Ca4N2Cl (R-3m) / DFT-r2SCAN / bulk modulus K: 47 GPa
Pb5Ru8O26 (R-3m) / DFT-r2SCAN / bulk modulus K: 136 GPa
ordered Mg0.5Zn0.5SiAs2 (I-4) / DFT-HSE06 / magnetic moment per atom: 0.0 μB/atom
Ba2CaSnTe4 (P2/m) / DFT-HSE06 / computed minimum direct energy gap: 2.35 eV / computed band gap including spin-orbit coupling: 2.01 eV / ρ: 5.16 g cm⁻³ / energy relative to competing phases: 45 meV/atom
Ni16AlSi7O32 (P-43m) / r2SCAN+U (remark: the magnetic order is undecided) / maximum local magnetic moment: 1.71 μB / spontaneous magnetization: 0.33 T / absolute DOS spin polarization at EF: 100 % / energy gain of the FM state over the most stable alternative spin configuration: -1 meV per magnetic atom
strontium oxyorthosilicate (P4/ncc) / DFT-PBEsol / ρ: 4.78 g cm⁻³ / energy relative to competing phases: 6 meV/atom
Ti6TaRu7 (3-2-12) surface (R-3) / DFT-r2SCAN / E_vac − EF: 4.6 eV
indium beta-alumina (InAl11O17) / DFT-HSE06 / computed electronic band gap: 4.7 eV